First-principles data

When the V_Co–P complex in AlCo (Pm-3m, No. 221) (P coordinated by 8 Al and 6 Co) is calculated with RPBE on rescaled r2SCAN geometries (remark: not checked against measurements; run without spin, though r2SCAN would give the crystal moments; the small cell strains the interstitial, raising its energy), the ZPE-uncorrected E_bind(P_i–vacancy) with attraction taken as positive is 3.74 eV and the zero-point-corrected vacancy binding energy E_bind of interstitial P (ZPE from r2SCAN, positive when binding is favorable) is 3.78 eV.

We ran PBEsol on rescaled r2SCAN geometries on the V_N–P complex in TaN (P-6m2, No. 187) (P coordinated by 6 Ta and 8 N) (remark: not checked against measurements; the small cell strains the interstitial, raising its energy) and found that its ZPE-uncorrected E_bind(P_i–vacancy) with attraction taken as positive is 8.92 eV and its zero-point-corrected vacancy binding energy E_bind of interstitial P (ZPE from r2SCAN, positive when binding is favorable) is 8.91 eV.